DFT results

HSE06 run on W2SSeTe2 in P3m1, neutral S vacancy, 24-atom cell, from the pure elements (remark: doubtful: it includes the strain energy of another functional's geometry) finished: energy of formation = 4.0 eV
PBEsol run on Sr4GaBi in C2/c, (110) surface, 15.1 Å film (remark: doubtful: a label or description may not fit the structure that was computed) finished: mean density of states in a window of roughly ±0.2 eV centred on E_F = 0.581 states/eV per atom
r2SCAN+SOC run on PtTiBa in P4/nmm finished: mean density of states in a window of roughly ±0.2 eV centred on E_F = 1.146 states/eV per atom
r2SCAN run on In3Ga5N4As4 in P3m1, Zn substituting for Ga (site 2 of 5), 6.67% Zn finished: unit-cell edge length a = 3.685 Å, unit-cell edge length c = 24.92 Å, average distance from the impurity site to the 3 nearest atoms = 2.376 Å, ΔV_atom/V_atom = -0.438 %
HSE12s run on AlInMg in P4/nmm, (100) facet, t_film = 9.3 Å (remark: doubtful) finished: mean density of states in a window of roughly ±0.2 eV centred on E_F = 0.369 states/eV per atom
HSE12s run on Y3RhPd2In2Sn in Amm2, (010) surface, 6.6 Å film finished: mean density of states in a window of roughly ±0.2 eV centred on E_F = 0.530 states/eV per atom
LDA run on Cu2GaAlTe4 in I-4, Sn substituting for Al, 1 in 4 (remark: doubtful: it includes the strain energy of another functional's geometry) finished: substitution energy E_sub = 1.4 eV
PBEsol run on GaNi2La2 in Cmmm, (100) facet, t_film = 7.9 Å finished: calculated band gap = 0.0 eV
PBEsol run on Ge4SSeTe2 in R3m, neutral O interstitial defect (O_{i}), 32-atom cell, chemical potentials of the pure elements (remark: doubtful: the cells may differ in a second way, such as a distortion that only some of them made, so their differences needn't come from the stated change) finished: energy of formation = -0.7 eV
r2SCAN run on Pb2RuSrO6 in P21/c finished: unit-cell edge length a = 5.614 Å, lattice parameter b = 6.279 Å, unit-cell edge length c = 9.985 Å, density = 7.903 g/cc, average nearest-neighbor distance ⟨d_NN⟩ = 2.081 Å, conventional unit-cell parameter β = 123.4 degrees
r2SCAN+D3(BJ) run on TiHfS2Se2 in P3m1, As substituting for S (As_{S}) (site 2 of 4), site fraction 1/12 finished: unit-cell edge length a = 3.593 Å, unit-cell edge length c = 23.55 Å, average distance from the impurity site to the 3 nearest atoms = 2.624 Å, ΔV_atom/V_atom = -1.038 %
MS-PBEl run on Al3Ru4B2 in P4/mmm finished: mean density of states in a window of roughly ±0.4 eV centred on E_F = 0.257 states/eV per atom